Computed values

| compound | case | method | remark | result |
|---|---|---|---|---|
| InP (F-43m) with Al on 6.25% of the In sites (1.2×10²¹ cm⁻³) | periodic array of neutral dopants, at the undoped r2SCAN+rVV10 lattice, no spin-orbit coupling | TASK on r2SCAN geometries | not checked against measurements | band velocity relative to the undoped band's (corrected for the array's band folding, conduction band, at the level that one electron per dopant would reach) 0.97; spectral weight kept by the unfolded band (conduction band, at the level that one electron per dopant would reach) 95 %; share of the band on Al (conduction band, at the level that one electron per dopant would reach) 1.3 %; share of the band on the replaced atom before doping (conduction band, at the level that one electron per dopant would reach) 3.3 % |
| Mg-doped AlP (F-43m, 3.8×10²⁰ cm⁻³, 1.56% of Al sites substituted) | periodic charge-neutral doping, pristine r2SCAN lattice constants, SOC not included | LAK on r2SCAN geometries | not checked against measurements | band velocity relative to the undoped band's (corrected for the array's band folding, at the Fermi surface) 0.83; spectral weight kept by the unfolded band (at the Fermi surface) 73 %; share of the band on Mg (at the Fermi surface) 1.2 %; share of the band on the replaced atom before doping (at the Fermi surface) 0.3 % |
| P-doped ZnSe (F-43m, 3.4×10²⁰ cm⁻³, 1.56% of Se sites substituted) | periodic charge-neutral doping, pristine r2SCAN lattice constants, SOC not included | r2SCAN | not checked against measurements | band velocity relative to the undoped band's (corrected for the array's band folding, at the Fermi surface) 0.87; spectral weight kept by the unfolded band (at the Fermi surface) 74 %; share of the band on P (at the Fermi surface) 9.6 %; share of the band on the replaced atom before doping (at the Fermi surface) 1.2 % |
| β-Ga₂O₃ (C2/m) with substitutional Te_Ga at a concentration of 1.6×10²¹ cm⁻³ (4.17% of Ga sites) | periodic neutral impurity centers of C1h symmetry, 6 O in the first coordination shell, pristine r2SCAN lattice vectors, non-SOC calculation | r2SCAN | not checked against measurements; another form is close in energy, and other methods may prefer it | band velocity relative to the undoped band's (corrected for the array's band folding, conduction band, at the level that one electron per dopant would reach) 0.85; spectral weight kept by the unfolded band (conduction band, at the level that one electron per dopant would reach) 69 %; share of the band on Te (conduction band, at the level that one electron per dopant would reach) 12 %; share of the band on the replaced atom before doping (conduction band, at the level that one electron per dopant would reach) 2.0 % |
| hafnium-doped anatase TiO₂ (I41/amd), 3.12% Ti-site substitution, 9.1×10²⁰ cm⁻³ | periodic charge-neutral doping, pristine r2SCAN lattice constants, SOC not included | r2SCAN | not checked against measurements | band velocity relative to the undoped band's (corrected for the array's band folding, conduction band, at the level that one electron per dopant would reach) 1; spectral weight kept by the unfolded band (conduction band, at the level that one electron per dopant would reach) 95 %; share of the band on Hf (conduction band, at the level that one electron per dopant would reach) 0.4 %; share of the band on the replaced atom before doping (conduction band, at the level that one electron per dopant would reach) 3.0 % |
| Br-doped CdTe (F-43m, 2.3×10²⁰ cm⁻³, 1.56% of Te sites substituted) | periodic dopant array, charge state q = 0, cell fixed to the undoped r2SCAN+rVV10 lattice, no SOC | TASK on r2SCAN geometries | not checked against measurements | band velocity relative to the undoped band's (corrected for the array's band folding, at the Fermi surface) 0.98; spectral weight kept by the unfolded band (at the Fermi surface) 91 %; share of the band on Br (at the Fermi surface) 1.1 %; share of the band on the replaced atom before doping (at the Fermi surface) 0.8 % |
| rutile GeO₂ (P42/mnm) doped with Sb on 2.08% of the Ge sites (7.5×10²⁰ cm⁻³) | periodic charge-neutral doping, pristine r2SCAN lattice constants, SOC not included | TASK on r2SCAN geometries | not checked against measurements | band velocity relative to the undoped band's (corrected for the array's band folding, at the Fermi surface) 0.98; spectral weight kept by the unfolded band (at the Fermi surface) 91 %; share of the band on Sb (at the Fermi surface) 7.2 %; share of the band on the replaced atom before doping (at the Fermi surface) 1.2 % |
| α-Ga2O3 (R-3c) with Mo on 6.25% of the Ga sites (2.6×10²¹ cm⁻³) | periodic array of neutral dopants, at the undoped r2SCAN lattice, no spin-orbit coupling | LAK on r2SCAN geometries | not checked against measurements | band velocity relative to the undoped band's (corrected for the array's band folding, conduction band, at the level that one electron per dopant would reach) 0.83; spectral weight kept by the unfolded band (conduction band, at the level that one electron per dopant would reach) 75 %; share of the band on Mo (conduction band, at the level that one electron per dopant would reach) 14 %; share of the band on the replaced atom before doping (conduction band, at the level that one electron per dopant would reach) 3.3 % |
| Al-substituted cubic ZnS (F-43m) ([Al] = 8.0×10²⁰ cm⁻³, 3.12% of Zn sites) | periodic charge-neutral doping, pristine r2SCAN lattice constants, SOC not included | HSE06 on r2SCAN geometries | not checked against measurements | band velocity relative to the undoped band's (corrected for the array's band folding, at the Fermi surface) 1.01; spectral weight kept by the unfolded band (at the Fermi surface) 98 %; share of the band on Al (at the Fermi surface) 2.5 %; share of the band on the replaced atom before doping (at the Fermi surface) 1.3 % |
| Si-doped AlSb (F-43m, 5.4×10²⁰ cm⁻³, 3.12% of Sb sites substituted) | periodic dopant array, charge state q = 0, cell fixed to the undoped r2SCAN+rVV10 lattice, no SOC | HSE06 on r2SCAN geometries | not checked against measurements | band velocity relative to the undoped band's (corrected for the array's band folding, at the Fermi surface) 1; spectral weight kept by the unfolded band (at the Fermi surface) 99 %; share of the band on Si (at the Fermi surface) 2.2 %; share of the band on the replaced atom before doping (at the Fermi surface) 2.7 % |
| Ga-doped Zn₂SnO₄ (P₄₁₂₂), 6.25% Ga_Zn, 1.5×10²¹ cm⁻³ | charge-neutral periodic doping, site bonded to 6 oxygen atoms, cell fixed to the undoped r2SCAN lattice, dopant site symmetry 2, no spin-orbit interaction | HSE06 on r2SCAN geometries | not checked against measurements; another form is close in energy, and other methods may prefer it | band velocity relative to the undoped band's (corrected for the array's band folding, at the Fermi surface) 1.03; spectral weight kept by the unfolded band (at the Fermi surface) 99 %; share of the band on Ga (at the Fermi surface) 1.7 %; share of the band on the replaced atom before doping (at the Fermi surface) 1.1 % |
| BAs:Mg (F-43m, [Mg] = 1.1×10²¹ cm⁻³, 3.12% of the B sublattice) | periodic charge-neutral doping, pristine r2SCAN lattice constants, SOC not included | HSE06 on r2SCAN geometries | not checked against measurements; the mass is rough, as the band is strongly mixed | band velocity relative to the undoped band's (corrected for the array's band folding, at the Fermi surface) 0.88 |
| cadmium-doped InAlP₂ (P-4m2) containing 3.4×10²⁰ cm⁻³ of substitutional Cd_In (3.12% of that sublattice) | ordered alloy, neutral dopants in a periodic supercell, undoped r2SCAN lattice parameters, without SOC | r2SCAN | not checked against measurements; the mass is rough, as the band is strongly mixed | band velocity relative to the undoped band's (corrected for the array's band folding, at the Fermi surface) 0.95 |
| GaAs:Hg (F-43m, [Hg] = 1.4×10²¹ cm⁻³, 6.25% of the Ga sublattice) | periodic charge-neutral doping, pristine r2SCAN lattice constants, SOC not included | LAK on r2SCAN geometries | not checked against measurements; the mass is rough, as the band is strongly mixed | band velocity relative to the undoped band's (corrected for the array's band folding, at the Fermi surface) 0.96 |
| rutile GeO₂ (P42/mnm) with Ta/(Ta+Ge) = 4.17% (1.5×10²¹ cm⁻³) | periodic charge-neutral doping, pristine r2SCAN lattice constants, SOC not included | HSE06 on r2SCAN geometries | not checked against measurements | band velocity relative to the undoped band's (corrected for the array's band folding, conduction band, at the level that one electron per dopant would reach) 0.94; spectral weight kept by the unfolded band (conduction band, at the level that one electron per dopant would reach) 95 %; share of the band on Ta (conduction band, at the level that one electron per dopant would reach) 0.6 %; share of the band on the replaced atom before doping (conduction band, at the level that one electron per dopant would reach) 2.4 % |
| ZnO in the P63mc structure containing 5.9×10²⁰ sulfur impurities per cubic centimeter on 1.39% of the oxygen lattice positions | periodic charge-neutral doping, pristine r2SCAN lattice constants, SOC not included | LAK on r2SCAN geometries | not checked against measurements | band velocity relative to the undoped band's (corrected for the array's band folding, conduction band, at the level that one electron per dopant would reach) 1; spectral weight kept by the unfolded band (conduction band, at the level that one electron per dopant would reach) 98 %; share of the band on S (conduction band, at the level that one electron per dopant would reach) 0.8 %; share of the band on the replaced atom before doping (conduction band, at the level that one electron per dopant would reach) 0.7 % |